Simulation summary

Q: What does DFT (r2SCAN) give for dilute-limit Sn incorporation in orthorhombic Mn2CoGe (Imm2, orthorhombic) (remark: it replaces Ge; with a chemical potential of -0.23 eV for the replaced atom)?
A: The heat of solution from its element is 0.39 eV.

Task: estimate the DFT (r2SCAN) result for dilute-limit Cu incorporation in orthorhombic ScTi2N3 (Immm, orthorhombic) (remark: it replaces Ti; with a chemical potential of -2.86 eV for the replaced atom).
Answer: heat of solution from its element 1.80 eV

Q: What does DFT (r2SCAN) give for dilute-limit Si incorporation in hexagonal CoRu3 (P-6m2, hexagonal) (remark: it replaces Co; with a chemical potential of 0.0 eV for the replaced atom)?
A: The heat of solution from its element is -1.12 eV.

Q: What does DFT (r2SCAN) give for a dilute Ag solute in W2N (P63/mmc) (remark: it replaces W; with a chemical potential of 0.0 eV for the replaced atom)?
A: The heat of solution from its element is 2.00 eV.

Task: estimate the DFT (r2SCAN) result for dilute-limit Ni incorporation in tetragonal YPd5Al2 (I4/mmm, tetragonal) (remark: it replaces Pd; with a chemical potential of -0.94 eV for the replaced atom).
Answer: heat of solution from its element -0.02 eV

Q: What does DFT (r2SCAN) give for dilute-limit Rh incorporation in B2 NiAl (remark: it replaces Ni; with a chemical potential of -0.83 eV for the replaced atom)?
A: The heat of solution from its element is -1.56 eV.

Q: What does DFT (r2SCAN) give for a dilute Ba solute in L12 ScAl3 (Pm-3m) (remark: it replaces Sc; with a chemical potential of -1.92 eV for the replaced atom)?
A: The heat of solution from its element is 1.89 eV.

Q: What does DFT (r2SCAN) give for dilute-limit Ag incorporation in η2-CuAl (C2/m, monoclinic) (remark: it replaces Al; with a chemical potential of -0.26 eV for the replaced atom)?
A: The heat of solution from its element is 0.31 eV.

Task: estimate the DFT (r2SCAN) result for a dilute As solute in CoNi3Si4 (P21/m) (remark: it replaces Si; with a chemical potential of -0.31 eV for the replaced atom).
Answer: heat of solution from its element 0.30 eV

Task: estimate the DFT (r2SCAN) result for dilute-limit As incorporation in η-Ti3Cu3O (remark: it replaces Cu; with a chemical potential of -0.02 eV for the replaced atom).
Answer: heat of solution from its element -1.24 eV

Task: estimate the DFT (r2SCAN) result for dilute-limit Ge incorporation in body-centered cubic Mo (remark: it replaces Mo).
Answer: heat of solution from its element -0.02 eV, heat of solution at saturation 0.60 eV, change of volume -1.7 Å³ per solute atom and strongest binding with a neighbouring vacancy 0.31 eV

Q: What does DFT (r2SCAN) give for dilute-limit Al incorporation in epsilon-Cu3Sn (Cmcm, orthorhombic) (remark: it replaces Sn; with a chemical potential of 0.0 eV for the replaced atom)?
A: The heat of solution from its element is -0.77 eV.